Crystal & Space group & Method & Remark & Result \\
\hline
intermetallic SrPdZn$_{2}$ & R3m & PBEsol & - & elastic constant C13 19.28 GPa; elastic constant C33 75.94 GPa; elastic constant C44 12.41 GPa; Drude plasma energy (mean over directions) 5.661 eV; Drude plasma energy (in the basal plane) 6.466 eV; resistivity times mean free path, ρλ (mean over directions) 12.30 10⁻¹⁶ Ω m² \\
K$_{2}$ZnGeO$_{4}$ & I$\bar{4}$ & PBEsol & - & elastic constant C13 50.75 GPa; elastic constant C33 55.31 GPa; elastic constant C44 33.89 GPa; Poisson's ratio (Hill average) 0.322; longitudinal speed of sound in a polycrystal 4.939 km/s; transverse speed of sound in a polycrystal 2.533 km/s \\
intermetallic Ta$_{3}$Ni & P4/mmm & PBEsol & - & elastic constant C13 163.0 GPa; elastic constant C33 286.7 GPa; elastic constant C44 65.69 GPa; Poisson's ratio (Hill average) 0.378; longitudinal speed of sound in a polycrystal 4.285 km/s; transverse speed of sound in a polycrystal 1.899 km/s \\
ordered In$_{0.8}$Ga$_{0.2}$P & R3m & PBEsol & - & elastic constant C13 39.12 GPa; elastic constant C33 133.8 GPa; elastic constant C44 30.47 GPa; Poisson's ratio (Hill average) 0.285; Vickers hardness (empirical estimate) 5.216 GPa; longitudinal speed of sound in a polycrystal 4.966 km/s \\
strontium zinc sulfide (Sr$_{4}$ZnS$_{5}$) & I4/mmm & HSE06 & - & elastic constant C13 25.20 GPa; elastic constant C33 115.4 GPa; elastic constant C44 27.00 GPa; Poisson's ratio (Hill average) 0.240; longitudinal speed of sound in a polycrystal 5.072 km/s; transverse speed of sound in a polycrystal 2.966 km/s \\
Fe$_{6}$BGe$_{2}$ & P$\bar{6}$2m & PBEsol & - & elastic constant C13 148.4 GPa; elastic constant C33 246.6 GPa; elastic constant C44 124.8 GPa; largest spin moment on one atom 2.272 μB; Poisson's ratio (Hill average) 0.306; longitudinal speed of sound in a polycrystal 6.204 km/s \\
SrNi2Si & R-3m & PBEsol & - & elastic constant C13 31.73 GPa; elastic constant C33 127.5 GPa; elastic constant C44 18.09 GPa; Drude plasma energy (mean over directions) 5.543 eV; Drude plasma energy (in the basal plane) 6.654 eV; Drude plasma energy (along c) 1.900 eV \\
intermetallic LaPtZn & P$\bar{6}$m2 & PBEsol & - & elastic constant C13 64.17 GPa; elastic constant C33 95.94 GPa; elastic constant C44 23.33 GPa; Drude plasma energy (mean over directions) 4.621 eV; Drude plasma energy (in the basal plane) 4.851 eV; Drude plasma energy (along c) 4.123 eV \\
BiAlO$_{2}$S & P4mm & BEEF-vdW & - & elastic constant C13 59.87 GPa; elastic constant C33 136.2 GPa; elastic constant C44 35.89 GPa; Poisson's ratio (Hill average) 0.292; longitudinal speed of sound in a polycrystal 5.256 km/s; transverse speed of sound in a polycrystal 2.849 km/s \\
Cs2AgRhH6 & P-3m1 & PBEsol & - & elastic constant C13 1.09 GPa; elastic constant C33 122.4 GPa; elastic constant C44 2.77 GPa; Poisson's ratio (Hill average) 0.304 \\
lithium hexachlorohafnate & R$\bar{3}$ & optB88-vdW & - & elastic constant C13 7.86 GPa; elastic constant C33 32.29 GPa; elastic constant C44 7.43 GPa; Poisson's ratio (Hill average) 0.253 \\
cadmium mercury zinc sulfide (Cd$_{2}$HgZnS$_{4}$) & R3m & PBEsol & - & elastic constant C13 46.43 GPa; elastic constant C33 110.4 GPa; elastic constant C44 16.81 GPa; Poisson's ratio (Hill average) 0.363; longitudinal speed of sound in a polycrystal 4.036 km/s; transverse speed of sound in a polycrystal 1.874 km/s \\
strontium iridium germanide (SrIrGe$_{2}$) & R$\bar{3}$m & HSE06 & - & elastic constant C13 48.14 GPa; elastic constant C33 91.95 GPa; elastic constant C44 43.83 GPa; Poisson's ratio (Hill average) 0.329; longitudinal speed of sound in a polycrystal 3.949 km/s; transverse speed of sound in a polycrystal 1.995 km/s \\
intermetallic MgScTi & I4mm & PBEsol & - & elastic constant C13 48.88 GPa; elastic constant C33 85.90 GPa; elastic constant C44 58.68 GPa; Drude plasma energy (mean over directions) 2.781 eV; Drude plasma energy (in the basal plane) 3.057 eV; Drude plasma energy (along c) 2.122 eV \\
LiGeP & P3m1 & PBEsol & - & elastic constant C13 14.78 GPa; elastic constant C33 52.10 GPa; elastic constant C44 11.49 GPa; Poisson's ratio (Hill average) 0.254; longitudinal speed of sound in a polycrystal 4.745 km/s; transverse speed of sound in a polycrystal 2.724 km/s \\
Sb$_{2}$CrO$_{2}$Te$_{3}$ & I4/mmm & PBEsol & - & elastic constant C13 38.84 GPa; elastic constant C33 113.0 GPa; elastic constant C44 11.02 GPa; largest spin moment on one atom 3.054 μB; Poisson's ratio (Hill average) 0.366; longitudinal speed of sound in a polycrystal 3.740 km/s \\
ordered LuTe$_{0.5}$S$_{0.5}$ & R$\bar{3}$m & PBEsol & - & elastic constant C13 64.42 GPa; elastic constant C33 143.0 GPa; elastic constant C44 66.15 GPa; Drude plasma energy (mean over directions) 2.554 eV; Drude plasma energy (in the basal plane) 2.985 eV; resistivity times mean free path, ρλ (mean over directions) 37.50 10⁻¹⁶ Ω m² \\
intermetallic SrInGa & P3m1 & PBEsol & - & elastic constant C13 32.15 GPa; elastic constant C33 20.55 GPa; elastic constant C44 29.90 GPa; Poisson's ratio (Hill average) 0.241; longitudinal speed of sound in a polycrystal 3.008 km/s; transverse speed of sound in a polycrystal 1.758 km/s \\
In5GaP6 & P31m & PBEsol & - & elastic constant C13 37.09 GPa; elastic constant C33 138.1 GPa; elastic constant C44 28.41 GPa; Poisson's ratio (Hill average) 0.287; Vickers hardness (empirical estimate) 5.177 GPa; longitudinal speed of sound in a polycrystal 4.942 km/s \\
HgGeCl$_{6}$ & R$\bar{3}$ & optB88-vdW & - & elastic constant C13 24.06 GPa; elastic constant C33 63.01 GPa; elastic constant C44 6.69 GPa; Poisson's ratio (Hill average) 0.373; longitudinal speed of sound in a polycrystal 3.326 km/s; transverse speed of sound in a polycrystal 1.496 km/s \\
Sr2SnSe3 & P-3m1 & PBEsol & - & elastic constant C13 36.78 GPa; elastic constant C33 75.71 GPa; elastic constant C44 40.50 GPa; Poisson's ratio (Hill average) 0.258; longitudinal speed of sound in a polycrystal 4.108 km/s; transverse speed of sound in a polycrystal 2.347 km/s \\
Be$_{3}$ZnS$_{3}$Se & R3m & PBEsol & - & elastic constant C13 43.40 GPa; elastic constant C33 188.4 GPa; elastic constant C44 44.14 GPa; Poisson's ratio (Hill average) 0.254; longitudinal speed of sound in a polycrystal 6.647 km/s; transverse speed of sound in a polycrystal 3.819 km/s \\
Fe$_{6}$SbSi & P4/mmm & r²SCAN & doubtful: it relaxed to a cell whose proportions differ from the given one's by over 8% & elastic constant C13 134.4 GPa; elastic constant C33 112.6 GPa; elastic constant C44 108.9 GPa; largest spin moment on one atom 2.792 μB; Poisson's ratio (Hill average) 0.358; longitudinal speed of sound in a polycrystal 4.500 km/s \\
ordered AlAs$_{0.5}$Sb$_{0.5}$ & R3m & PBEsol & - & elastic constant C13 33.06 GPa; elastic constant C33 119.9 GPa; elastic constant C44 28.99 GPa; Poisson's ratio (Hill average) 0.271; Vickers hardness (empirical estimate) 4.962 GPa; longitudinal speed of sound in a polycrystal 5.116 km/s \\